Task: estimate the DD-PBE0 on HSE06 geometries result for Ge on Al's site next to Zn on Al's site in alpha-Al2O3 (R-3c) (charge -1, spin 1/2, about C3 symmetry, nucleus: O with 3 Al at 1.82 to 1.93 Å and 1 Ge at 2.07 Å, 2.07 Å from the atom with the most spin, mean of 3 alike) (remark: this charge is never the stable one).
Answer: isotropic ¹⁷O HFCC -136 MHz, ¹⁷O dipolar hyperfine coupling T (A∥ = a$_{iso}$ + 2T) -19.2 MHz, quadrupolar coupling constant χ of oxygen-17 2.42 MHz and Voronoi spin population of the atom 0.118 electrons

Q: What does r2SCAN+rVV10 give for a surface Si atom (bonded to 4 O, and to O of the adsorbate; 1.5 Å below the adsorbate-free surface's top heavy atom) beside intact adsorbed SiPh(OMe)3 on dehydrated amorphous SiO$_2$ surface exposing strained silicon atoms and bearing 1.4 free OH groups per square nanometer (surface concentration Γ = 0.69 nm⁻²) (remark: one small patch, and a learned potential made the glass; the surface is metastable, as it has a lower form; at best metastable, as a reacted form is lower)?
A: The min. Si-O bond distance is 1.69 Å, the longest Si–O bond length is 1.74 Å and the Si–O(ads) bond length is 1.83 Å.

Task: estimate the harmonic transition-state theory on optB88-vdW//rev-vdW-DF2 result for the surface reaction IrCl(CO)$_3$_ads → IrCl(CO)$_2$_ads + CO_ads on Ir(111) with a B precoverage of 21.3 × 10¹⁴ atoms/cm² (simulation cell of 1.03 nm² in the surface plane) (remark: the same calculation in rev-vdW-DF2 missed its lab check on clean surfaces' barriers; the surface itself rearranges; an adsorbed state may be short-lived; the barrier may be too high, as the path starts above the reactants' lowest state; the search may have missed a lower arrangement of the layer; may be too fast, as any rise to the separated fragments isn't counted).
Answer: decadic logarithm of the forward rate coefficient in s⁻¹ at 200 °C 6.5, decadic logarithm of the forward rate coefficient in s⁻¹ at 300 °C 8.2 and decadic logarithm of the forward rate coefficient in s⁻¹ at 400 °C 9.3

Task: estimate the HISS result for an As-vacancy defect close to the Al$_2$O$_3$-on-InAs(001) interface (InAs termination: In) (2.0 Å into the InAs from interface 1, the upper cation-terminated (001) face of InAs against Al$_2$O$_3$, site bonded to 4 In) (remark: one site in one model; one charge is only metastable; a nearby site is lower; a lower state of another sort isn't counted; includes a wider rearrangement of the stack; the defect moves or rebonds away from this site; not converged with the cell's size; a charge may be bound only by the small cell; the same calculation in HSE06 missed its lab check).
Answer: +1/0 CTL relative to the InAs VBM 1.33 eV

Task: estimate the RPBE//rev-vdW-DF2 result for MoOCl$_3$* → MoOCl$_2$* + Cl* on Mo(321) (remark: it probably has a faster way to split; no saddle, as the path falls straight to the products).
Answer: peak energy of the proposed reaction pathway with respect to the adsorbed reactant 0.12 eV

Q: What does DFT (r2SCAN) give for the (Vac$_{Al}$–N$_{i}$) defect complex in Al$_5$Mo (R$\bar{3}$c) (vacancy on the 12c Al site, in a hole beside the vacant site) (remark: probably only metastable against splitting into two defects)?
A: The relaxation volume in a 192-site supercell is 7.1 Å³, the minimum interatomic distance between the defect atom and Al is 1.81 Å and the distance from the N defect atom to the center of the vacant site is 2.32 Å.

Task: estimate the HSE06 on r2SCAN geometries result for an In atom (neighbours O at 2.07, 2.09, 2.14 and 2.27 Å; H at 1.98 Å; nearest metal Zn at 3.17 Å; 1.98 Å from the defect) at an O vacancy with one H 2.6 Å away (charge -1; as H on metal; the missing O was bonded to 2 In and 1 Zn; the metals nearest to the vacant site are In at 1.5 Å, In at 1.9 Å, Zn at 3.3 Å, Zn at 3.4 Å and Zn at 3.5 Å) in reduced-density amorphous InGaZnO$_4$ (ρ = 5.53 g cm⁻³) (remark: such values missed their lab check, which had only other elements; a learned potential made the glass; the structure isn't a minimum in HSE06; metals trap two of the electrons, and in HSE06 such forms are almost never as stable as charge +1).
Answer: ¹¹⁵In quadrupolar coupling constant C_Q -263 MHz and quadrupole asymmetry parameter η 0.41

Task: estimate the HISS result for interstitial O$_2$ in amorphous Ga-Zn-O (Ga:Zn = 1:1) (adjacent to a void, where the 0 charge state is a spin-triplet O$_2$ molecule with one O coordinated to Zn at 2.36 Å and the other to no cation) (remark: a learned potential made the glass; not checked against measurements, and a related check on crystals missed; one site in one model).
Answer: trap depth E$_c$ − E$_t$ (0/−2) 1.37 eV, trap depth E$_c$ − E$_t$ (0/−1) 1.49 eV and trap depth E$_c$ − E$_t$ (−1/−2) 1.25 eV

Q: What does r2SCAN on HSE06 geometries give for the (N$_{O}$–N$_{O}$) defect complex in B1 MgO (q = +2, S = 1, near-D2h (mmm) point group) (remark: such values missed their lab check; not corrected for spin contamination; values under 150 MHz may be the supercell's)?
A: The spin-spin dipolar zero-field splitting parameter D is 24348 MHz and the absolute value of the rhombic ZFS parameter E (spin-spin part) is 17 MHz.

Task: estimate the rev-vdW-DF2 result for the cleavage of Si$_3$H$_8$* into SiH$_3$SiH$_2$SiH$_2$* and H* on the (100) face of Co/Si-terminated CoSi predosed with 2.6 acac per square nanometre (1.56 nm² cell, acac: acetylacetonate) (remark: not checked against measurements; an adsorbate has partly split; it may split as it lands).
Answer: reaction energy with each species adsorbed separately -0.03 eV

Task: estimate the LAK on r2SCAN geometries result for a Ga atom (bonded to 4 O; to 5 O without the defect; 2.57 Å from the defect) at an O vacancy (charge 0; the missing O was bonded to 1 In and 2 Ga; nearest metals Ga at 1.8 Å, In at 1.8 Å, Ga at 2.6 Å, Ga at 3.3 Å and Ga at 3.3 Å) in amorphous 1:4:1 indium-gallium-zinc oxide (remark: such values missed their lab check; a learned potential made the glass; the sign means little, as η is near 1).
Answer: ⁷¹Ga quadrupolar coupling constant C_Q 13.8 MHz

Task: estimate the HSE06 on r2SCAN geometries result for an O atom (bonded to 4 In at 2.14 to 2.21 Å) in amorphous In-Zn mixed oxide with a molar In-to-Zn ratio of 5:1 (non-defective cell, melt-quench realization 5) (remark: such values missed their lab check; a learned potential made the glass).
Answer: ¹⁷O quadrupole coupling constant (C_Q) 2.87 MHz

Task: estimate the r2SCAN+rVV10 result for the band of the Au-Si stretch of Si bonded to Au and three C (mixed with the skeletal bend at Si bonded to Au and three C; one mode per cell) at the reacting site after the step SiMe3(NMe2) → SiMe3* + NMe2* on bare Au(111) (1.2 nm² cell) (remark: such values missed their lab check in r2SCAN+rVV10; the real surface's full reconstruction is left out; the product may have lower forms).
Answer: harmonic frequency 305 cm^-1 and harmonic frequency ω of the deuterated analog (D for H) 278 cm^-1

Q: What does DFT (r2SCAN) give for the (F$_{i}$–P$_{N}$) defect complex in wurtzite GaN (charge +3, C1 symmetry, local vibrational mode: the 5th highest of 5, in a phonon gap) (remark: the structure may be metastable in r2SCAN)?
A: The polar angle θ of the displacement relative to c (defect P) is 77 degrees.

Task: estimate the r2SCAN+rVV10 result for the reaction Si-C + H2S → Si-SH + H-C of one molecule with one Si-C bond in hydrogenated amorphous silicon carbide (SiC:H) with 42% H (modelled as Si40C44H60) (at one 1.88 Å bond picked as typical, with the attacked Si bonded to 4 C, and the leaving C to 2 H and 2 Si at angles of 107°, 108° and 111° to the bond, at the transition state) (remark: the glass is a bond-switching model).
Answer: imaginary frequency ν‡ with the rest of the glass network frozen 23 cm^-1, Si···C separation of the attacked centre and the leaving atom 2.76 Å, separation between the Si under attack and the incoming molecule's S 2.99 Å, S–H distance (S from the molecule, H the transferred atom) 2.39 Å and distance of the transferred hydrogen atom from the leaving carbon atom 1.12 Å

Q: What does LAK on r2SCAN geometries give for InAlP2 (P-4m2) with Sn on 12.5% of the Al sites (1.4×10²¹ cm⁻³) (ordered alloy, periodic array of neutral dopants, at the undoped r2SCAN lattice, no spin-orbit coupling) (remark: not checked against measurements)?
A: The E$_C$ at 0.21 of ΓZ minus E$_{CBM}$ (undoped host) is 0.137 eV, the variation with doping of E$_c$ − E$_{CBM}$ for the valley at 0.21 of the way from Γ to Z is -0.069 eV, the E$_R$ − E$_c$ in the undoped host is 0.324 eV and the change on doping in the energy of the conduction valley at R relative to the band edge is 0.043 eV.

Q: What does hybrid DFT (HSE06) give for an In vacancy near the heterointerface of In$_{0.5}$Ga$_{0.5}$As grown pseudomorphically on InP(001) (d = 5.1 Å from interface 1 into In$_{0.5}$Ga$_{0.5}$As, NN: 4 As) (remark: one site in one model; one charge is only metastable; the defect moves or rebonds away from this site; not converged with the cell's size; this method missed its lab check)?
A: The +1/0 CTL relative to the InP VBM is 1.28 eV and the E$_c$ − E(+1/0), InP is 0.04 eV.

Q: What does PBEsol on HSE06 geometries give for the (H$_{i}$–C$_{B}$) defect complex in zinc-blende BN (charge +1, spin 1/2, about C3v symmetry, nucleus: B with 4 N at 1.54 to 1.62 Å, 2.58 Å from the atom with the most spin, mean of 6 alike)?
A: The isotropic component of the boron-11 hyperfine interaction is 3.40 MHz, the dipolar hyperfine coupling T of ¹¹B (A∥ = a$_{iso}$ + 2T) is 1.13 MHz, the C$_Q$(¹¹B) is 0.75 MHz and the Voronoi spin population of the atom is 0.006 electrons.

Q: What does transition-state theory with Eckart tunneling on PBE0-D3(BJ)//ωB97X-D3(BJ) give for the gas-phase abstraction by NH$_2$ from the copper amidinate Cu(iPr-amd), yielding Cu(CH$_3$CH(CH$_3$)NC(CH$_2$)NCH(CH$_3$)CH$_3$) and NH$_3$ (iPr-amd: N,N'-diisopropylacetamidinate) (remark: not checked against measurements; overstated, as the saddle lies below the reactants; the pair may be trapped as a complex)?
A: The log₁₀[k$_∞$(100 °C)/(cm³ molec⁻¹ s⁻¹)] is -12.7, the log₁₀[k$_∞$(200 °C)/(cm³ molec⁻¹ s⁻¹)] is -13.1, the log₁₀[k$_∞$(300 °C)/(cm³ molec⁻¹ s⁻¹)] is -13.3 and the log₁₀[k$_∞$(400 °C)/(cm³ molec⁻¹ s⁻¹)] is -13.5.

Task: estimate the DFT (r2SCAN) result for Ti$_{Os}$ in OsAl (Pm$\bar{3}$m).
Answer: Ti Bader charge 1.26 e, local magnetic moment on Ti 0 Bohr magnetons, defect relaxation volume 4.4 Å³, nearest Ti–Al separation 2.71 Å and nearest Ti–Os separation 2.91 Å

Q: What does RPBE on r2SCAN geometries give for Ti$_{i}$ in VN (P$\bar{6}$m2) (remark: not checked against measurements; it pushes an atom of V off its site)?
A: The solution energy of Ti relative to bulk Ti is 8.41 eV.

Q: What does hybrid DFT (HSE06) give for O interstitial near the amorphous Al$_2$O$_3$/amorphous SiO$_2$ interface (z = 5.5 Å into a-SiO$_2$ (z = 0 at interface 1), nearest bonded atoms 2 Si at q = +1 and 2 Si at q = -2) (remark: one site in one model; the defect moves or rebonds away from this site; its depth differs with its charge)?
A: The total spin magnetization in charge state -1 is 1 Bohr magnetons, the d(O–Si), shortest bond of the O atom, q = -1 is 1.594 Å, the Q(O) from IAO analysis, charge state -1 is -0.92 e and the largest local magnetic moment by Hirshfeld analysis, on O, charge state -1 is 0.58 Bohr magnetons.

Task: estimate the PBEsol ΔSCF on HSE06 geometries result for an O atom (bonded to 2 Si at 1.61 to 1.63 Å with an angle of 159°; 2.3 Å from the defect's centre; 0.1 Å into the Si0.75Ge0.25 from the Si0.75Ge0.25/SiO2 interface at the channel's lower face) at a Si dangling bond (backed by two Ge and one O) with added S (charge 0; spin moment 1 μB; 0.8 Å into the amorphous SiO2 from the Si0.75Ge0.25/SiO2 interface at the channel's lower face) in a stack of HfO$_2$/SiO$_2$ on strained Si$_{0.75}$Ge$_{0.25}$(001) lattice-matched in plane to Si (remark: atoms' shifts narrowly missed their lab check; one small model of the interface; the alloy is an ordered stand-in; the mean of any spin-split line; includes this model's interface dipole).
Answer: shift in the oxygen 1s binding energy from its average in the interior of the amorphous SiO$_2$ on the channel's upper face in the structure without the defect -1.69 eV

Q: What does ωB97M-V//ωB97X-D3(BJ) give for the reactant complex of the gas-phase protolysis MoO2(CH3O)Br + CH3OH → MoO2(CH3O)2 + HBr (singlet) (remark: not checked against measurements)?
A: The enthalpy relative to the separated reactants at 298 K is -46.0 kJ mol⁻¹.